Calculated properties

HSE06 gives a random solid solution of Y$_{0.375}$Bi$_{0.625}$VO$_4$ (space group I4$_1$/amd, tetragonal) a calculated band gap of 4.15 eV.
r²SCAN predicts that tetragonal MgF$_2$(110) surface (F termination above Mg$_2$F$_2$, from the bulk band edges) has an ionization energy of 10.28 eV.
r2SCAN+rVV10 gives HgCdSe$_2$(010) surface (space group Pmn2$_1$, orthorhombic) (a half-occupied layer of HgSe termination above CdSe, from the bulk band edges) an electron affinity of 5.90 eV.
r²SCAN predicts that LaCuSi(0001) surface (space group P6$_3$/mmc, hexagonal) (a half-occupied layer of La termination above CuSi) has an outer atoms move out from slab middle (La) of -0.40 Å.